{"formula": "rhombohedral WTeO6", "sg": "R-3", "case": "+2% biaxial strain parallel to (0001)", "xc": "DFT (PBE)", "wavenumber of the lowest-lying optical phonon at the Brillouin zone centre (negative if imaginary) [cm-1]": 138.6, "orientationally averaged electronic relative permittivity εr,∞": 5.996, "static refractive index n(0) averaged over directions": 2.449}